Calculated properties

According to HSE, BaPbBO3Br (P3) (-2.4% biaxial strain in the (0001) plane) has a calculated energy band gap of 5.16 eV. According to r²SCAN, SrCaNCl (P63mc) has a calculated energy band gap of 2.57 eV. At the HSE level, NbPdAl (I4mm) (on the lattice of NbPdGa) shows a calculated energy band gap of 0.00 eV. At the HSE level, KLu2FeO6 (R-3) shows a calculated energy band gap of 2.54 eV.